Computed values

GFN1-xTB (tight binding) predicts that HfSi5C6 (R3) (remark: without LO-TO splitting) has a highest phonon wavenumber at q = 0 (without LO–TO splitting) of 781 cm⁻¹.
r2SCAN predicts that Mg2Cd3Se5 (R3m) (remark: without LO-TO splitting) has a highest phonon wavenumber at q = 0 (without LO–TO splitting) of 316 cm⁻¹.
PET-OMat-S (machine-learned potential) predicts that Ag2ZnSiS2Te2 (C2) (remark: without LO-TO splitting) has a highest phonon wavenumber at q = 0 (without LO–TO splitting) of 458 cm⁻¹.
HSE06 gives Na2In2OSe3 (C2) (on the lattice of Na2Ga2OSe3) (remark: without LO-TO splitting) a highest phonon wavenumber at q = 0 (without LO–TO splitting) of 573 cm⁻¹.
rev-vdW-DF2 predicts that CsCdTlCl6 (P312) (remark: without LO-TO splitting) has a highest phonon wavenumber at q = 0 (without LO–TO splitting) of 236 cm⁻¹.
HSE06 predicts that the La-Ni-Sn compound LaNiSn (P63/mmc) (remark: without LO-TO splitting) has a highest phonon wavenumber at q = 0 (without LO–TO splitting) of 178 cm⁻¹.
PBEsol predicts that AuSnSb (gold tin antimonide) (P3m1) (pressurized to 1.5 GPa) (remark: without LO-TO splitting) has a highest phonon wavenumber at q = 0 (without LO–TO splitting) of 134 cm⁻¹.
GFN1-xTB (tight binding) gives SnGeSi6 (P3m1) (remark: without LO-TO splitting) a highest phonon wavenumber at q = 0 (without LO–TO splitting) of 458 cm⁻¹.